InZn2Sb2 (I4/mmm) was studied in r²SCAN+rVV10, where its reflectance (450 nm) equals 61 %, its reflectance (550 nm) equals 45 %, its reflectance (633 nm) equals 47 % and its reflectance (650 nm) equals 48 %.